Calculated properties

Crystal  Space group  System  Theory  Remark  Result
m-HfO2 (-111) slab in vacuum (P21/c, 5 cation layers)  -  surface loading of 6 H2O for every 44 Å² of each face  one-shot HSE06 on r2SCAN+rVV10 orbitals and geometries  not checked against measurements; some molecules are loosely bound and turn easily; sensitive to the arrangement of H; the k-mesh can miss a band edge  average bulk-based EA of the two surfaces 0.54 eV
α-cristobalite SiO2(101) with 4.9 single silanols per nm²  -  band of the symmetric In-C stretch of CH3 bonded to In (one mode per cell) at the reacting site after the step Hf-O-H* + InMe3 → Hf-O-InMe2* + CH4 (earlier: HfCl4 binds at O-H and loses Cl as HCl, then H2O replaces the grafted group's Cl with OH, releasing HCl (three times)), 1.6 nm² cell  r2SCAN+rVV10  such values missed their lab check in r2SCAN+rVV10; the product may have lower forms  ν̃_harm 486 cm-1; harmonic frequency ω of the deuterated analog (D for H) 443 cm-1
dangling bond on a Ga atom bonded to three N, with O added, near the interface of Al2SiO5 on GaN(0001)  -  interface 1 (Al2SiO5 on Ga-polar GaN(0001)), 0.8 Å into the GaN  HSE06  one site in one model; the site was built around H, so may be tight; a lower structure may be missing; the passivant also bonds to other atoms; includes a wider rearrangement of the stack; not checked against measurements  passivation reaction energy E_r (products minus reactants) using O2 molecules as the reference, with the Fermi level halfway between the GaN band edges -1.70 eV; passivation reaction energy (negative if exothermic) from H2O, releasing H2 (Fermi level at mid-gap of GaN) 0.92 eV
the reaction C2H6* → C2H5* + H* on Al/Ru-terminated RuAl(110)  -  -  RPBE//rev-vdW-DF2  the reactant is unbound in this method, so this means little  activation energy from the adsorbed reactant 0.72 eV
cubic AlAs  F-43m, #216  struck Al lattice atom, 144-atom simulation box at 0 K, individual trajectory at recoil energy 9.95 eV, 4 bonded As neighbours, impulse along [0.34 0.92 -1] at 49° to the direction towards one of them, Al atom 3.9 Å forward along the recoil axis and 1.0 Å off it  r2SCAN molecular dynamics  -  PKA displacement at t = 37.57 fs 2.49 angstrom; PKA displacement at t = 55.51 fs 3.20 angstrom; PKA displacement at t = 80.81 fs 3.81 angstrom; PKA displacement at t = 124.64 fs 4.57 angstrom; PKA displacement at t = 183.08 fs 4.88 angstrom; PKA displacement at t = 270.73 fs 5.05 angstrom
the gas-phase oxidative addition CoCl2 + SiH2Cl2 → Co(SiH2Cl)Cl3  -  -  CCSD(T)//ωB97X-D3(BJ)  the same calculation in ωB97M-V missed its lab check on transition metals' reaction enthalpies; a large T1 diagnostic; a species has a lower, rearranged form; a species is a high-lying sextet, not what would really form  enthalpy of reaction at 298 K 251.5 kJ mol⁻¹
amorphous oxide of In and Ga in the atomic ratio 1:1  -  Ga atom (bonded to 5 O at 1.88 to 2.07 Å), non-defective cell, melt-quench realization 8  LAK on r2SCAN geometries  such values missed their lab check; a learned potential made the glass  gallium-71 quadrupolar coupling C_Q -21.6 MHz
Si2H6* → SiH3SiH2* + H* on the Si-terminated CoSi2(111) surface with 1.8 PF3/nm² preadsorbed  -  simulation cell of 1.12 nm² in the surface plane  r2SCAN+rVV10//rev-vdW-DF2  the same calculation in rev-vdW-DF2 missed its lab check on clean surfaces' barriers; the barrier may be far too high, as the top wasn't joined to the reactant; no saddle, as the path falls straight to the products  barrier along the proposed path, relative to the adsorbed reactant 0.16 eV
reaction Ti(CH3)Cl3(g) + 2 SiH3Cl(g) → TiSi2(s) + CH4(g) + 5 HCl(g)  -  -  rev-vdW-DF2  this method missed its lab check, putting depositions too far uphill  electronic energy of reaction 2.36 eV; reaction free energy ΔG(T = 200 °C, p_i = 1 bar for each gas) 0.86 eV; reaction free energy ΔG(T = 300 °C, p_i = 1 bar for each gas) 0.55 eV; reaction free energy ΔG(T = 400 °C, p_i = 1 bar for each gas) 0.23 eV
wurtzite GaN  P6_3mc, #186  substitutional Pd on the Ga site, charge +1, spin 1, about C3v symmetry, nucleus: Ga with 4 N at 1.94 to 1.99 Å, 5.14 Å from the atom with the most spin  r2SCAN on HSE06 geometries  the isotropic part lacks core polarization; in a test radical the isotropic part was over 25% off the all-electron value  isotropic hyperfine parameter a(⁶⁹Ga) -3.18 MHz; dipolar hyperfine coupling T(⁶⁹Ga) (A∥ = A_iso + 2T) 0.07 MHz
reaction Al(N(CH3)2)(Me-amd)* → Al(Me-amd)* + N(CH3)2* on Al/Cu-terminated θ-CuAl2(101)  -  Me-amd: N,N'-dimethylacetamidinate  rev-vdW-DF2  -  Al–N distance in the transition state, breaking bond 3.16 angstrom; transition-state imaginary-mode wavenumber with immobile slab atoms, sign dropped 139 cm-1; total net Bader charge of the adsorbed species in the TS geometry 0.17 e; ZPE correction to E_a,fwd -0.05 eV
commensurately grown Si0.5Ge0.5 on the (001) surface of silicon  -  Ge atom (bonded to 2 Si at 2.41 Å and 1 Ge at 2.58 Å; 2.1 Å from the defect's centre; 0.6 Å into the Si0.5Ge0.5 from the interface) at a Ge vacancy (charge 0; 2.1 Å into the Si0.5Ge0.5 from the interface) in a stack  r2SCAN ΔSCF on HSE06 geometries  atoms' shifts narrowly missed their lab check; one small model of the interface  Ge 2p CLS vs. the mean BE in the defect-free Si0.5Ge0.5 interior -0.23 eV
the reactant complex of the gas-phase abstraction Rh(Me-amd)(CO)2 + O → Rh(CH3NC(CH3)NCH2)(CO)2 + OH  -  triplet; Me-amd: N,N'-dimethylacetamidinate  PW6B95-D3(BJ)//ωB97X-D3(BJ)  not checked against measurements  relative enthalpy at 298 K (vs. separated reactants) -97.2 kJ mol⁻¹
the gas-phase protolysis Ni(CH2CHCH2)Cp + HN(CH3)2 → Ni(N(CH3)2)Cp + CH3CHCH2  -  -  ωB97X-D3(BJ)  -  Δ‡S at 298 K and 1 bar (triplet path, vs. separated reactants) -143.4 J/(mol K); zero-point energy contribution to the activation enthalpy relative to the separated reactants on the triplet pathway -15.1 kJ mol⁻¹
N_O near the a-Al2O3/a-InGaZn4O7 interface  -  interface 1, depth 2.2 Å into a-InGaZn4O7, 4 zinc neighbors  TASK  one site in one model; one charge is only metastable; the glass itself may hold the carrier; includes a wider rearrangement of the stack; not converged with the cell's size; the same calculation in HSE06 missed its lab check  defect level (+4/+3) above E_V of a-InGaZn4O7 -0.28 eV
hexagonal V2AlC  P6_3/mmc, #194  Cd diffusion by exchange with a vacancy, replacing aluminum, with an aluminum-site vacancy as its partner  r2SCAN  not checked against measurements; activation energies built on it missed their lab check  E_m in the (001) plane 0.83 eV; peak energy of the highest impurity–vacancy exchange step, measured from the most strongly bound impurity–vacancy pair 0.64 eV
wurtzite Zn0.67Mg0.33O in which Li replaces 4.17% of the cations and 2.08% of the O sites are left vacant for charge compensation  -  unstressed, one Zn30Mg16Li2O47 SQS, +P to −P along the lowest unconstrained path located, 48 f.u. switched  r2SCAN+rVV10  -  V‡ per cation site 22.62 Å3; axial ratio c/a at the transition state 1.350; calculated E_gap (at the transition state) 1.97 eV
In-Ga-Zn oxide (amorphous, 2:3:1 metal atomic ratio)  -  O atom (bonded to 2 In and 2 Zn at 2.00 to 2.21 Å), non-defective cell, melt-quench realization 5  LAK on r2SCAN geometries  such values missed their lab check; a learned potential made the glass  nuclear quadrupole coupling constant C_Q of ¹⁷O 1.98 MHz
Si0.5Ge0.5(100) with Si–OH and Ge–H on every dimer, alternating between the two sides of the row  -  etch step (*Ge)2(*GeH)Si(OH) + HF(g) + H2O(g) → (*Ge)(*GeH)SiF(OH) + *GeH + H2O(g) (HF breaking the Si-Ge back bond, with H2O as the proton's relay), site: Si, initial bonds: O 1.66 Å, Ge 2.39 Å, Ge 2.39 Å, Ge 2.46 Å, bond broken: 2.39 Å, cell area: 1.22 nm²  r2SCAN+rVV10  not checked against measurements; one random arrangement of the alloy  simultaneous adsorption energy of both reactant molecules (below zero when bound) -1.32 eV; ΣE(isolated products) − ΣE(isolated reactants) -0.74 eV; ΔE_r for the most favorable site identified (isolated reactants → isolated products) -0.89 eV; ΔE (separated reactants → adsorbed products) -1.34 eV
bare Mo(110)  -  band of the in-plane vibration of H bonded to three Mo (mixed with the up-and-down vibration of H bonded to three Mo; the 3rd highest in wavenumber of 3 such; 2 modes per cell) at the reacting site after the step SiH3* → SiH2* + H* (earlier: SiH4 dissociates at its bond to H), 1.1 nm² cell  r2SCAN+rVV10  such values missed their lab check in r2SCAN+rVV10; the product may have lower forms  harmonic vibrational frequency (intensity-weighted average) 790 cm-1; harmonic frequency ω of the deuterated analog (D for H) 559 cm-1
gaseous GeHI  -  name: iodogermylene  binary-encounter-Bethe (BEB) theory on G0W0 levels//ωB97X-D3(BJ)  not checked against measurements  total ionization cross section at an incident electron energy of 10 eV 0.239 Å²; total ionization cross section at an incident electron energy of 12 eV 1.51 Å²; total ionization cross section at an incident electron energy of 15 eV 3.65 Å²; total ionization cross section at an incident electron energy of 20 eV 6.28 Å²; total ionization cross section at an incident electron energy of 30 eV 9.15 Å²; total ionization cross section at an incident electron energy of 50 eV 10.4 Å²
gas-phase formation of SiHCl2OC(CH3)(O) and H2 from SiH2Cl2 and CH3C(O)OH by protonolysis  -  -  ωB97M-V//ωB97X-D3(BJ)  -  κ_Eck at 100 °C for the highest-lying TS 1.8; κ_Eck at 200 °C for the highest-lying TS 1.4; κ_Eck at 300 °C for the highest-lying TS 1.3; κ_Eck at 400 °C for the highest-lying TS 1.2
bare monoclinic WO3(001)  -  reaction H2S → SH* + H* (dissociative adsorption), 1.08 nm² slab cell  transition-state theory on r2SCAN+rVV10  this method missed its lab check on barriers  log10 of the rate in s⁻¹ per unoccupied site for gas-phase reactant at 1 Torr crossing the barrier at 100 °C -0.1; log10 of the rate in s⁻¹ per unoccupied site for gas-phase reactant at 1 Torr crossing the barrier at 200 °C 0.2; log10 of the rate in s⁻¹ per unoccupied site for gas-phase reactant at 1 Torr crossing the barrier at 300 °C 0.4; log10 of the rate in s⁻¹ per unoccupied site for gas-phase reactant at 1 Torr crossing the barrier at 400 °C 0.6; log10 of the rate constant in s⁻¹ from the adsorbed state at 100 °C -0.1; log10 of the rate constant in s⁻¹ from the adsorbed state at 200 °C 2.5
O-vacancy defect in an a-Ga-Zn-O film composition of Ga:Zn = 1:5 (atomic)  -  mean for 10 oxygen sites, each surrounded by 4 Zn  HSE06  a learned potential made the glass; not checked against measurements; the RPA puts such levels lower in energy  (+2/0) defect level below the bottom of the conduction band 0.27 eV; (+2/0) charge transition level below the conduction band minimum, after any downhill hop in each charge state 0.08 eV
V_O near the a-HfO2/a-Al2O3 interface  -  interface 1, depth 5.5 Å into a-HfO2, 3 hafnium neighbors  HSE06  one site in one model; this method missed its lab check  Fermi-contact term A_iso for Hf-177, atom of highest spin density, q = +1 454.2 MHz
aq. reaction producing GeF3(OOH) + Si(OH)4 from H2O2 + Si(OH)3(OGeF3)  -  solutes in molecular (undissociated) form, 1 M in pure water, implicit solvation only  PBE0-D3(BJ)/SMD//B3LYP-D4  checked against only a few measurements  Gibbs free energy change for the reaction at 25 °C 26.1 kJ mol⁻¹
In-Ga-Zn oxide (amorphous, 5:1:3 metal atomic ratio)  -  Zn atom (neighbours O at 1.87, 1.94, 2.05 and 2.14 Å; nearest metal Zn at 2.78 Å; 2.74 Å from the defect) at an O vacancy (charge +2; the missing O was bonded to 2 In and 2 Zn; nearest metals In at 2.3 Å, In at 2.5 Å, Zn at 2.5 Å, Zn at 2.7 Å and Zn at 2.8 Å)  r2SCAN ΔSCF  not checked against measurements; a learned potential made the glass; includes a lasting rearrangement of the glass; without the cell's charged background, about 0.2 eV higher per unit of positive charge  Zn 2p core-level shift (CLS) from the mean Zn binding energy in the pristine film 0.47 eV
the reaction Zr(CH3CH(CH2)CH3)I3* + H* → ZrI3* + CH3CH(CH3)CH3* on Al-terminated D023-ZrAl3(110)  -  -  RPBE//rev-vdW-DF2  this method puts whole depositions too far uphill  reaction energy with each species adsorbed separately -0.63 eV
hydroxylated wurtzite ZnO(0001) surface with 5.6 OH per nm² in bridge sites  -  surface O atom (bonded to Zn, and to C of the adsorbate; accepting an H bond from O; 0.6 Å above the adsorbate-free surface's top heavy atom) beside intact adsorbed acetylacetone (enol), 0.92 nm⁻² coverage  r2SCAN+rVV10  the slab has an unscreened polarization field; at best metastable, as a reacted form is lower; a bond of the surface opens  bond length d(O-Zn) 1.97 angstrom; O–C bond length to the adsorbate 1.36 angstrom; H···A contact length of the accepted hydrogen bond (D = O) 1.53 angstrom
w-AlN  -  substitutional P on the Al site, total magnetic moment 0 μB for q = 0 and 1 μB for q = -1  DD-r2SCAN  one charge is never the lowest (negative U); such values missed their lab check  Franck-Condon photoionization energy for electron release from charge -1 3.34 eV; photon energy of vertical emission on hole capture at charge -1, if radiative 3.30 eV
slab model of the orthorhombic Pca21 Hf0.5Zr0.5O2 (011) surface (free-standing, 8 cation layers)  -  alternating hafnium and zirconium planes, polar direction c, 1 by 2 cell of area 75 Å² in which the positive face gains 1 OH⁻ and the negative face gains 1 H⁺  r2SCAN+rVV10  not checked against measurements; the bare film is only metastable; sensitive to the arrangement of H  ionization energy shift with respect to the bare film (referenced to the bulk band edge, average of both faces) 0.38 eV
beta-Ga2O3  C2/m, #12  H interstitial complexed with substitutional Hf on the Ga site, charge 0, on the Ga site with 6 O at 1.94 to 2.07 Å, atom: O with 2 Ga at 1.86 to 1.87 Å and 1 Hf at 2.05 Å, 2.1 Å from the defect  r2SCAN ΔSCF  such values missed their lab check  oxygen 1s core-electron binding energy minus its value at the same site in the defect-free lattice 0.27 eV; O 1s core-level binding energy shift relative to the average over O sites in the perfect crystal 0.39 eV; initial-state contribution to the O 1s core-level shift relative to the same site in the perfect crystal 0.32 eV; final-state contribution to the O 1s core-level shift relative to the same site in the perfect crystal -0.05 eV